Calculated properties

Crystal; Symmetry; Case; Method; Remark; Result
Au2Ag2Nb; Cm; -; WC; doubtful: it includes the strain energy of another functional's geometry; mixing energy relative to NbAu4 and NbAg4 in the I4/m structure -48.48 meV atom⁻¹
ordered Sn0.5Si0.5O2; C222_1; -; r²SCAN; doubtful; directional harmonic mean hole mass ⟨1/mh*⟩⁻¹ 3.936 m_0
ordered Cs1.5K0.5AuP; Pm; -; PET-MAD-S 1.6 (machine-learned potential); -; "Voigt–Reuss–Hill shear modulus 6.99 GPa; Hill-averaged Young's modulus 18.75 GPa; Poisson's ratio (Hill) 0.342; vL (polycrystal) 2.292 km/s; polycrystalline shear wave velocity 1.123 km/s; Debye characteristic temperature from elastic data 116.5 K"
PtYP; P-6m2; -; mBEEF; -; formation energy per atom -1.49 eV/atom
PCl3; P6_3; at 1.5 GPa; PBEsol+D3(BJ); -; average volume per atom 23.3 Å³ per atom
ScKS2; P-3m1; -; LDA; -; electron effective mass 0.71 m_0
Mg2Cd3S4Se; R3m; -; TASK; -; electron effective mass 0.26 m_0
SrZn3; R-3m; -; GGA-PBEsol; -; "lowest zone-center optical phonon frequency (negative if imaginary) 57.36 cm-1; phonon contribution to the basal-plane electrical resistivity at 300 K 12.80 μΩ-cm; c-axis electron-phonon resistivity at 300 K 48.08 μΩ-cm; EPC constant λ 0.540; electron mean free path λ (300 K) 7.459 nm"
ordered BeSiP1.5Sb0.5; C2; -; r²SCAN; -; "calculated density 3.257 g/cc; mean distance to the closest neighbouring atom 2.229 Å; unit-cell parameter a 11.74 Å; lattice constant b 5.286 Å; lattice constant c 5.296 Å; conventional unit-cell parameter β 116.3 deg"
PdTe2Se3; Pm; -; r²SCAN; -; formation energy per atom -0.16 eV/atom
Ni10PtFe; C2/m; -; r2SCAN+rVV10; -; "DOS within ~0.4 eV of EF 0.946 states/eV per atom; spin polarisation near the Fermi level -69.60 %; largest single-site spin moment (m_max) 3.235 μ_B; mixing energy relative to FeNi5 and PtNi5 in the Cmmm structure 8.626 meV atom⁻¹"
Al4NP3; R3m; -; HSE; -; "c13 57.56 GPa; c33 228.2 GPa; c44 46.39 GPa; Poisson's ratio (Hill) 0.297; estimated Vickers hardness (empirical correlation) 7.258 GPa; vL (polycrystal) 8.153 km/s"